Simulation summary

Crystal, Case, Functional, Remark, Result
β-Si3N4(0001) with 6.0 NH2 and 6.0 NH per nm², "reaction N-H* + SiMe2(NMe2)2 → N-SiMe(NMe2)2* + CH4 (first ligand exchange), 1.50 nm² cell", r2SCAN+rVV10, -, transition-state Bader charge of the reacting N atom -1.82 e; transition-state Bader charge of the reacting H atom 0.46 e; transition-state Bader charge of the reacting Si atom 3.08 e; transition-state Bader charge of the reacting C atom -0.43 e
bare W(110), "reaction C6H6N* + H2O → aniline + OH* at a full inhibitor layer of aniline (bound by aniline → C6H6N* + ½ H2; 2.0 per nm²), 1.48 nm² cell", r2SCAN+rVV10, the saddle covers only part of the step; the top comes before the co-reactant splits, transition-state Bader charge of the reacting N atom -1.27 e; transition-state Bader charge of the reacting O atom -1.15 e; transition-state Bader charge of the reacting H atom 0.58 e
"GaN(0001)-(2×2)-Ga_ad, clean surface", "reaction NH3(g) → NH2* + H* (dissociative adsorption; NH2 goes to the Ga rest atom and H to the Ga adatom) at an adatom and the nearest rest atom (bare Ga and bare Ga), periodic surface cell, 1.05 nm²", r2SCAN+rVV10, -, transition-state Bader charge of the reacting N atom -1.23 e; transition-state Bader charge of the reacting H atom -0.10 e
amorphous TiO2 with 4.1 OH per nm², "reaction [C6H5N]H* + Ru(EtCp)2 → [C6H5N]Ru(EtCp)* + EtCpH (Ru(EtCp)2 = bis(ethylcyclopentadienyl)ruthenium) at a full inhibitor layer of aniline (bound by aniline + OH* → C6H6N* + H2O; 2.7 per nm²), less one molecule per cell,, 1.46 nm² cell", r2SCAN+rVV10, an unconfirmed saddle; one patch of a glass that a learned potential made, transition-state Bader charge of the reacting N atom -1.23 e; transition-state Bader charge of the reacting H atom 0.31 e; transition-state Bader charge of the reacting Ru atom 0.78 e; transition-state Bader charge of the reacting C atom -0.16 e
Cu(111) (clean surface), "reaction [C6H4N3]* + Ru(tmm)(CO)3 → [C6H4N3]Ru(tmm)(CO)2* + CO (Ru(tmm)(CO)3 = tricarbonyl(trimethylenemethane)ruthenium) at a full inhibitor layer of benzotriazole (bound by benzotriazole → C6H4N3* + ½ H2; 4.7 per nm²), less one molecule per cell,, simulation cell cross-section 1.48 nm²", r2SCAN+rVV10, -, transition-state Bader charge of the reacting N atom -0.72 e; transition-state Bader charge of the reacting Ru atom 0.95 e; transition-state Bader charge of the reacting C atom 0.97 e
4H-polytype SiC(0001) otherwise covered by H, "reaction NH3(g) → NH2* + H* (dissociative adsorption) at two neighbouring top atoms (bare Si and bare Si), periodic surface cell, 0.98 nm²", r2SCAN+rVV10, -, transition-state Bader charge of the reacting N atom -1.40 e; transition-state Bader charge of the reacting H atom 0.27 e
clean TiN (100) facet, "reaction Ru(tmm)(CO)3 → RuC7H6O3* (in which its C bonds to the surface's N; Ru(tmm)(CO)3 = tricarbonyl(trimethylenemethane)ruthenium), simulation cell cross-section 1.16 nm²", r2SCAN+rVV10, -, transition-state Bader charge of the reacting N atom -1.57 e; transition-state Bader charge of the reacting Ru atom 0.79 e; transition-state Bader charge of the reacting C atom 0.40 e
bare Mo(110), "reaction Mo(MeCp)(CO)2(NO) → O* + C8H7MoNO2* (Mo(MeCp)(CO)2(NO) = dicarbonyl(methylcyclopentadienyl)(nitrosyl)molybdenum) at a full inhibitor layer of acetic acid (bound by AcOH → C2H3O* + O* + ½ H2; 3.9 per nm²), less one molecule per cell,, 1.54 nm² cell", r2SCAN+rVV10, an unconfirmed saddle, transition-state Bader charge of the reacting N atom -0.93 e; transition-state Bader charge of the reacting O atom -0.71 e